- Ru(acac)3(ad) + O(ad) → Ru(CH₃C(O)CHC(CH₂)O)(acac)2(ad) + OH(ad) at the ruthenium (0001) surface, acac: acetylacetonate: RPBE//rev-vdW-DF2 (remark: this method puts whole depositions too far uphill; an adsorbed state has a lower form, perhaps behind a barrier; close to its periodic image, so may depend on the cell's size) reaction energy (each species adsorbed separately) 0.24 eV